DFT-PBE predicts that NbTa$_{3}$As$_{6}$P$_{2}$ (space group Cm) has a mean distance from Nb to its 9 nearest neighbours of 2.705 Å and a mean distance from Ta to its 9 nearest neighbours of 2.727 Å.